Q: What does GGA-PBEsol give for the band of the rock of SiH2 bonded to two Si (one mode per cell) at the reacting site before the step Cl* + H* → HCl(g) (with both atoms from the first of two neighbouring top atoms that aren't dimerised (SiH-Cl and SiH-H); each site atom also has an outer H) on otherwise H-passivated Si(001)-(2×1) surface (slab model with a cell area of 2.4 nm²) (remark: not checked against measurements; less sure, as it couples to atoms that were held)?
A: The infrared intensity (per cell, field normal to the surface) is 0.0 km/mol.

Q: What does rev-vdW-DF2 give for the band of the rock of CH3 bonded to O (2 modes per cell) at the reacting site after the step O-H* + Hf(MeCp)2Me(OMe) → O-Hf(MeCp)2(OMe)* + CH4 on SiO2(101) (α-cristobalite, 4.9 single silanols/nm²) (slab model with a cell area of 1.6 nm²) (remark: not checked against measurements; the product may have lower forms)?
A: The infrared intensity (per cell, field normal to the surface) is 0.2 km/mol.